AgSe2Y [C2/m]
functional: LDA
atomic volume: 24.0 A^3/atom

MoWO3 [R3c]
functional: MS2
remark: doubtful: it includes the strain energy of another functional's geometry
E_f: -1.71 eV per atom

CSiSn [Imm2]
functional: PET-OMat-S (machine-learned potential)
remark: without LO-TO splitting
highest Γ-point phonon frequency: 578 1/cm

GeN4SiZn2 [I-42m]
functional: r2SCAN
lowest zone-center optical phonon frequency (negative if imaginary): 185.9 1/cm
directionally averaged lattice thermal conductivity κ_L at 300 K: 58.47 W m-1 K-1
in-plane (⊥ c) lattice thermal conductivity at 300 K: 60.57 W m-1 K-1
lattice thermal conductivity parallel to c (300 K): 54.27 W m-1 K-1
orientation-averaged phonon thermal conductivity at 300 K for isotopically pure material: 66.21 W m-1 K-1

Cu2LuO2S2Sc [P4mm]
functional: PBEsol
remark: without LO-TO splitting
highest Γ-point phonon frequency: 574 1/cm

La2Y2PSbBi2 [P2/m], +2.4% biaxial strain in the (100) plane, other dimensions held
functional: HSE06
density of electronic states g(E) within roughly 0.2 eV on either side of the Fermi level: 0.083 states/eV per atom
strain-induced change in total energy: 15.03 meV per atom
avg. in-plane stress (+ = tension): 3.049 GPa

HfP2S2Zr [Imm2], constrained to the HfZrAs2S2 lattice
functional: r2SCAN
calculated band gap: 0.00 eV

Al2AuZr [P4/mmm]
functional: r2SCAN
intrinsic resistivity at 300 K: 15.5 μΩ·cm

CClF3 [Cmc21], at 2 GPa
functional: r2SCAN+D3(BJ)-ATM
calculated band gap: 7.19 eV

Ag3Au [I4/mmm]
functional: HSE06
atomic volume: 17.6 A^3/atom

ZnSiN2 [R3m], on the lattice of ZnGeN2
functional: HSE06
calculated direct gap E_g,dir: 1.552 eV

Cu2GeMgSe4 [I-42m], uniaxial [001] strain of +1.5%
functional: r2SCAN
lowest zone-center optical phonon frequency (negative if imaginary): 61.26 1/cm

AgCaIS [R-3m]
functional: rVV10
C13: 17.32 GPa
C33: 41.91 GPa
C44: 9.47 GPa
isotropic Poisson ratio (VRH): 0.304

Ba4N2FCl [R-3m]
functional: PBEsol
incompressibility: 49 GPa

LiI [P-3m1], +0.5% uniaxial strain along [1-100]
functional: DD-r2SCANH
calculated band gap: 6.68 eV
lab value: unstrained LiI (rock salt, Fm-3m): band gap 6.1 eV (mostly low-temperature values)

epsilon1-copper germanide [Pmmn]
functional: r2SCAN+D3(BJ)-ATM
atomic volume: 12.2 A^3/atom

oxide argyrodite BrLi6O5P, constrained to the Li6PO5Cl lattice
functional: HSE06
calculated direct gap E_g,dir: 7.121 eV

Al2Ga2S3Se2Te [P1]
functional: HISS
atomic volume: 24.8 A^3/atom

molybdenum trifluoride [C2/m]
functional: r2SCAN+rVV10
average nearest-neighbor distance at the 2-coordinate F site: 2.036 Å

AlB2-type yttrium diboride [P6/mmm]
functional: optB88-vdW
E_f: -0.71 eV per atom

InSSb3Te5 [Pm]
functional: MACE-MPA-0+D3(BJ) (machine-learned potential)
atomic volume: 30.0 A^3/atom

Zn2SSe [P-4m2], +1.6% biaxial strain in the (001) plane
functional: r2SCAN
remark: without LO-TO splitting
highest Γ-point phonon frequency: 310 1/cm

Au3Hf2Rh [P4mm], uniaxial [110] strain of +0.5%
functional: PBEsol
remark: without LO-TO splitting
highest Γ-point phonon frequency: 170 1/cm

CsRbHCl [R3m]
functional: r2SCAN
calculated band gap: 3.64 eV